NaYF4 in R-3m
functional: PBE
calculated band gap: 6.93 eV

aluminum arsenide (AlAs), on the lattice of GaAs
functional: GW (G₀W₀@PBE)
calculated band gap: 2.05 eV
experimental value: unstrained AlAs (zinc blende, F-43m): band gap 2.2 eV (300 K)

wurtzite SnC in P6_3mc
functional: LDA
calculated band gap: 1.28 eV

ordered Cd0.5Mg0.5S in P3m1
functional: B3LYP
calculated band gap: 3.31 eV

MnPdPt2Ni4 intermetallic in Pmm2
functional: PBE
calculated band gap: 0.00 eV

ordered Ge0.5Si0.5O2 in Cmmm, -1.2% uniaxial strain along [001]
functional: PBE0@PBE
calculated band gap: 6.03 eV

AlB3P4 in P-43m, +0.5% uniaxial strain along [111]
functional: B3PW91
calculated band gap: 2.25 eV

ordered Sn0.25Ge0.5Si0.25O2 in C2/m, +3% biaxial strain in the (001) plane, other dimensions held
functional: PBEsol
calculated band gap: 1.39 eV